First-principles data

Formula; Space group; Case; Functional; Remark; Substitution energy [eV]
Co4VHf; F-43m; Sc(Hf) center, 1 of 4 replaced; OFR2; doubtful: it includes the strain energy of another functional's geometry; 0.42
thortveitite-type scandium pyrosilicate; -; C(Si) center, 1 of 6 replaced; PET-OMAD-S (machine-learned potential); -; 6.01
nickel orthogermanate; I41/amd; Pt(Ni) center, 1 of 8 replaced; r²SCAN; -; 4.23
β-molybdenum diboride; -; vanadium substituting for Mo, 1 of 8 replaced; r²SCAN; -; -0.68